Simulation summary

compound; symmetry; system; functional; remark; b(⁹¹Zr) (axial hf coupling, A∥ = a + 2b) [MHz]
monoclinic zirconium oxide; P21/c; gallium-chlorine pair (Ga_Zr–Cl_O), charge -1, spin 1/2, on the O site with 3 Zr at a mean 2.09 Å, about C1 symmetry, nucleus: Zr with 7 O at 2.05 to 2.30 Å, 5.64 Å from the atom with the most spin; DD-PBE0 on HSE06 geometries; "hardly checked against measurements for such a metal; this charge is never the stable one; the orbital term is left out, and may be large; the isotropic part lacks core polarization"; 0.41
ordered Hf0.5Zr0.5O2; Pc; strontium substitutional on hafnium, polar orthorhombic phase, Hf and Zr in alternate (001) planes, charge -1, spin 1/2, about C1 symmetry, nucleus: Zr with 7 O at 2.01 to 2.35 Å, 2.1 Å from the atom with the most spin; DD-PBE0 on HSE06 geometries; "this charge is never the stable one; the isotropic part lacks core polarization"; 0.84